Calculated properties

When the (010) surface of WMo in Cmmm (6.7 Å film) is calculated with PET-MAD-S 1.6 (machine-learned potential), the specific surface energy is 3.3 J/m².
We ran optB86b-vdW on rhombohedral elemental antimony (10-11) (film thickness 10.8 Å) (remark: doubtful: it includes the strain energy of another functional's geometry) and found that its specific surface energy is 0.5 J/m².
We ran GGA-PBEsol on cubic manganese iridium germanide Mn2IrGe (110) in F-43m (film thickness 6.2 Å) and found that its specific surface energy is 2.1 J/m².
When trigonal Mn-Cu compound MnCu2 (0001) in P-3m1 (film thickness 6.2 Å) is calculated with r²SCAN (remark: doubtful: it includes the strain energy of another functional's geometry), the specific surface energy is 1.8 J/m².
When tetragonal AlGa4PAs4 (100) in I-4m2 (film thickness 4.0 Å) is calculated with GGA-PBEsol, the specific surface energy is 0.6 J/m².
When monoclinic LiNaSb2Se4 (010) in Cm (film thickness 8.6 Å) is calculated with GGA-PBEsol, the specific surface energy is 0.2 J/m².
When rhombohedral Hg5SSe2Te2 (11-20) in R3m (film thickness 9.0 Å) is calculated with PET-MAD-S 1.6 (machine-learned potential), the specific surface energy is 0.2 J/m².
When orthorhombic ordered Zr0.5Ti0.5N (010) in Pmmn (film thickness 6.7 Å) is calculated with GGA-PBEsol (remark: doubtful: it includes the strain energy of another functional's geometry), the specific surface energy is 1.5 J/m².